1. Cu4O(PO4)2 (P-1, #2): r2SCAN meta-GGA density 4.51 g/cm³, energy above competing phases 11 meV/atom, cohesive energy 4.73 eV/atom
2. Nd3Si6N11 (P4bm, #100): r2SCAN meta-GGA formation energy -1.51 eV per atom